{"compound": "wurtzite GaN", "space_group": "P63mc", "system": "Ge on Ga's site next to O on N's site, charge 0, Cs symmetry, atom: the defect's O, with 3 Ga as neighbours", "method": "r2SCAN", "single-atom (Einstein) wavenumber (stiffest axis, with all other atoms held) [cm-1]": 596, "single-atom (Einstein) wavenumber (middle axis, with all other atoms held) [cm-1]": 589, "single-atom (Einstein) wavenumber (softest axis, with all other atoms held) [cm-1]": 328}
{"compound": "reaction C2* → 2 C* on Si-terminated tetragonal MoSi2(112)", "method": "RPBE//rev-vdW-DF2", "remark": "the surface itself rearranges; a much lower path may exist", "activation barrier from the adsorbed reactant [eV]": 2.08}
{"compound": "Nb at the coincidence interface of Mo(110) with O-terminated α-quartz SiO2(0001)", "system": "most stable site, one solute atom per 1.19 nm², matched at 17:6 surface cells, rotated by 4.7°, SiO2 strained by -0.9% and -4.3%", "method": "r2SCAN", "remark": "an idealized interface, with no sites tried inside the SiO2; the partner has distorted", "shortest Nb-O distance from the solute [Å]": 2.23, "shortest Nb-Mo distance from the solute [Å]": 2.70, "shortest Nb-Si distance from the solute [Å]": 2.90, "Bader charge of the Nb solute [e]": 1.15, "Voronoi volume of the Nb solute [Å³]": 14.6}
{"compound": "amorphous InGaZnO_x (In/Ga/Zn molar ratio 1/1/2)", "system": "O atom (bonded to 3 In and 1 Zn at 1.91 to 2.25 Å), quenched structure 5, no defects", "method": "r²SCAN with semicore states", "remark": "such values missed their lab check; a learned potential made the glass", "quadrupole coupling C_Q of ¹⁷O [MHz]": -0.81}
{"compound": "SiHI* on Ni/Si-terminated NiSi(111)", "method": "r²SCAN+rVV10//rev-vdW-DF2", "remark": "the same calculation in rev-vdW-DF2 missed its lab check", "formation energy (against SiH4(g), HI(g) and H2(g)) [eV]": -1.87}
{"compound": "substrate-free Hf0.5Zr0.5O2 film 6 cation layers thick, cut parallel to the (110) plane of the tetragonal P42/nmc crystal", "system": "indices in the a, b, c = 3.6, 3.6, 5.2 Å setting, Hf/Zr alternating plane by plane, after adsorption of 2 HCl per side per 26 Å² cell", "method": "PBEsol on r²SCAN+rVV10 geometries", "remark": "not checked against measurements; it may have no barrier to the lower form; sensitive to the arrangement of H; only metastable", "magnitude of the difference between its faces' vacuum levels [eV]": 0.01}
{"compound": "gaseous Mg(iBu)Cl", "method": "PBE0-D3(BJ)", "Mg-C distance (centre to ligand) [Å]": 2.088, "Mg-Cl distance (centre to ligand) [Å]": 2.197, "intrinsic atomic orbital charge on the central Mg [e]": 1.44, "Bader charge on the central Mg [e]": 1.59}
{"compound": "amorphous HfO2 on amorphous InGaZnO4", "system": "Hf atom (bonded to 7 O at 1.99 to 2.50 Å; 5.3 Å into the amorphous HfO2 from the interface) in a stack", "method": "PBEsol ΔSCF on HSE06 geometries", "remark": "atoms' shifts narrowly missed their lab check; one small model of the interface; the frozen core made Hf's shifts 21% too large in test molecules", "core-level Hf 4f binding-energy shift (relative to the mean line inside the amorphous HfO2) [eV]": -0.21, "initial-state part of the Hf 4f shift (relative to the mean line inside the amorphous HfO2) [eV]": -0.21, "final-state (screening) part of the Hf 4f shift (relative to the mean line inside the amorphous HfO2) [eV]": 0.00}
{"compound": "MoCl2⁻ formation from gaseous MoCl2(CO) by electron-induced dipolar dissociation with loss of CO⁺", "method": "CCSD(T)//ωB97X-D3(BJ)", "remark": "not checked against measurements; a ground state's spin is unsure", "thermochemical threshold energy at 0 K [eV]": 12.52}
{"compound": "Si", "system": "Y_i, charge +2, spin 1/2, about C3v symmetry, nucleus: Si with 4 Si at 2.35 to 2.36 Å, 4.55 Å from the atom with the most spin, mean of 3 alike", "method": "r²SCAN on HSE06 geometries", "net spin on the atom (in its Voronoi cell) [electrons]": 0.005}
{"compound": "single Ca atom on freestanding pristine monolayer HfSe2 in the 1T phase", "system": "activated state for permeation through the membrane", "method": "r²SCAN+rVV10", "remark": "the spin state depends on the k-mesh", "Hirshfeld moment of Ca [μB]": 0.07, "net spin moment [μB]": 2}
{"compound": "4H-SiC", "space_group": "P63mc", "system": "Rh on Si's site, 4H polytype, hexagonal (h) Si site, charge +1, no free-carrier scattering, 1e20 defects/cm³, averaged over directions", "method": "HSE06 (partly with r²SCAN force constants) + T-matrix and Boltzmann transport", "remark": "the same calculation in r2SCAN missed its lab check on dopants that give free carriers; the defect's scattering is probably a little low; from a small supercell, whose images affect the defect strongly", "lattice thermal conductivity at 200 K [W/(m K)]": 278, "lattice thermal conductivity at 400 K [W/(m K)]": 137, "lattice thermal conductivity at 600 K [W/(m K)]": 95.5}
{"compound": "In-substituted polar orthorhombic Hf0.5Zr0.5O2 with In on 12.5% of cation sites and 3.12% of the O sites vacant to compensate it", "system": "fully relaxed, one Hf14Zr14In4O62 SQS, uniform shift-across (SA) switching path through Pbcm, O passing through the cation planes", "method": "HSE06 on r²SCAN+rVV10 geometries", "calculated band gap (at the transition state) [eV]": 4.21}
{"compound": "isolated neutral O–Ga atom pair", "system": "classical trajectories on the repulsive branch of the lowest potential curve found, at the stated c.m. energy", "method": "scalar-relativistic CCSD(T)", "remark": "not checked against measurements; less sure, as one determinant describes the pair poorly", "momentum-transfer cross section (at 3000 eV) [Å²]": 0.288}
{"compound": "gaseous V(O)H⁺", "system": "doublet, cation of: hydridooxovanadium", "method": "ωB97X-D3(BJ)", "Hirshfeld charge on the V atom [e]": 1.16, "Hirshfeld charge on the O atom [e]": -0.14, "Hirshfeld charge on the H atom [e]": -0.03, "Hirshfeld spin population on the V atom": 1.15, "Hirshfeld spin population on the O atom": -0.13, "Hirshfeld spin population on the H atom": -0.02}
{"compound": "an isolated pair of neutral Nb and Pt atoms", "system": "lowest electronic state found, head-on collision, by centre-of-mass energy", "method": "scalar-relativistic Hartree-Fock", "remark": "not checked against measurements; lacks spin-orbit coupling, which matters here", "distance of closest approach (at 3 eV) [Å]": 1.854, "distance of closest approach (at 10 eV) [Å]": 1.650, "distance of closest approach (at 30 eV) [Å]": 1.435, "distance of closest approach (at 100 eV) [Å]": 1.186}
{"compound": "amorphous InGaZnO_x (In/Ga/Zn molar ratio 5/1/6)", "system": "In atom (bonded to 5 O; 3.97 Å from the defect) at an O vacancy holding one H (charge -1; as H on metal; the missing O was bonded to 1 In, 1 Ga and 2 Zn; nearest metals Zn at 1.9 Å, Ga at 1.9 Å, In at 2.2 Å, Zn at 2.3 Å and Zn at 3.4 Å)", "method": "r2SCAN", "remark": "not checked against measurements; a learned potential made the glass; it may ionize in a larger cell; metals trap two of the electrons, and in HSE06 such forms are almost never as stable as charge +1; without the cell's charged background, about 0.2 eV higher per unit of positive charge; with the core hole its sign may differ", "initial-state In 1s binding-energy shift (relative to its element's mean in the defect-free film) [eV]": 0.70, "initial-state In 1s binding-energy shift (relative to the same atom without the defect) [eV]": -0.20}
{"compound": "corundum (Al2O3)", "system": "N_O, uncharged, spin moment 1 μ_B per defect, 1e20 defects per cm³, 300 K, single-mode relaxation time approximation", "method": "PBEsol (partly with r²SCAN force constants) + T-matrix and Boltzmann transport", "remark": "the same calculation in r2SCAN missed its lab check; leaves out scattering by the defect's spin or reorientation", "phonon frequency (below which 50% of the heat is carried) [THz]": 4.8, "phonon mean free path (below which 50% of the heat is carried) [nm]": 51}
{"compound": "an isolated pair of neutral C and Bi atoms", "system": "lowest electronic state found, head-on collision, by centre-of-mass energy", "method": "scalar-relativistic Hartree-Fock", "remark": "not checked against measurements; lacks spin-orbit coupling, which matters here", "distance of closest approach (at 1 eV) [Å]": 1.709, "distance of closest approach (at 3 eV) [Å]": 1.606, "distance of closest approach (at 10 eV) [Å]": 1.421, "distance of closest approach (at 30 eV) [Å]": 1.199, "distance of closest approach (at 100 eV) [Å]": 0.923}
{"compound": "Al3Zr", "space_group": "Pm-3m", "system": "0.2 at.% excess Zr", "method": "RPBE + dilute-defect thermodynamics", "remark": "the same calculation in r2SCAN missed its lab check on diffusion in compounds; a lower path may exist", "effective activation energy at 300 °C of diffusion by the divacancy, formation plus migration [eV]": 3.70}
{"compound": "wurtzite GaN with 4.17% B on the cation sublattice", "system": "(0001) thin film under +2% biaxial strain, one quasirandom Ga46B2N48 supercell, monodomain state", "method": "LDA", "remark": "the same calculation in r2SCAN+rVV10 missed its lab check", "piezoelectric constant d33,f of a clamped film (along its normal) [pm/V]": 2.69}
{"compound": "Pd2Si (palladium silicide)", "space_group": "P-62m", "system": "nitrogen hopping between interstitial positions, parallel to [001] (fastest direction), N2 pressure of 1 bar, dilute-solution approximation, ignoring compound precipitation", "method": "PBEsol + harmonic transition-state theory on rescaled r²SCAN geometries and vibrations", "remark": "not checked against measurements; one saddle of the network is mostly a move of host atoms, with an assumed prefactor", "log10 of the permeability in atoms/(m s) (100 °C)": -23.9, "log10 of the permeability in atoms/(m s) (400 °C)": -5.4, "log10 of the permeability in atoms/(m s) (800 °C)": 3.2}
{"compound": "Si–O bond cleavage in Si(OSiH3)(OH)F-OSiH3 (a cluster model of SiO2) by HF together with H3O⁺ in aqueous solution", "system": "1 M pre-complexed etchant, +3 explicit H2O, associative route", "method": "r²SCAN-D4/SMD//B3LYP-D4", "remark": "this method missed its lab check", "Gibbs energy barrier at 25 °C (largest rise from the reactants or any minimum reached first) [kJ/mol]": 52.4, "log10 of the Eyring rate per bond in s⁻¹ (25 °C, 1 mol/L of preassociated etchant)": 3.6}
{"compound": "fluorinated (111) surface of cubic bixbyite In2O3, 3.4 F atoms/nm²", "system": "ligand transfer F* + Si(CH3)4 → CH3* + SiF(CH3)3, which hands CH3 to a top In atom (originally bonded to 3 O and 3 F), surface area of 1.78 nm² per cell", "method": "r²SCAN+rVV10", "remark": "this method missed its lab check on barriers", "activation barrier (from the adsorbed state) [eV]": 1.64, "transition-state energy (relative to the separated reactants) [eV]": 1.25, "reverse barrier (from the adsorbed products) [eV]": 1.55, "overall barrier (largest rise from any state to a later one, desorption included) [eV]": 1.64}